formula & space group & functional & average nearest-neighbor distance around Ru (CN = 12) [Å] & average nearest-neighbor distance around Fe (CN = 12) [Å] \\
\hline
FeRu & #12 & PBEsol & 2.553 & 2.543 \\